Task: estimate the SevenNet-l3i5 (machine-learned potential) result for CsCl-type LiPd.
Answer: Voigt–Reuss–Hill shear modulus 19.69 GPa, polycrystalline Young's modulus (Hill) 53.31 GPa, ΔE (vs. P$\bar{6}$m2 phase) 3.00 meV per atom, ν$_{H}$ 0.354, longitudinal wave speed c$_{L}$ in a polycrystal 3.539 km s⁻¹ and polycrystalline transverse sound velocity 1.682 km s⁻¹

Task: estimate the DFT (PBE) result for Cs$_{3}$CoBr$_{5}$ [No. 140] (+1% isotropic strain within the (001) plane).
Answer: largest single-site spin moment (m$_{max}$) 2.373 μ_B, total energy per atom referenced to zero strain 0.325 meV per atom and avg. in-plane stress (+ = tension) 0.117 GPa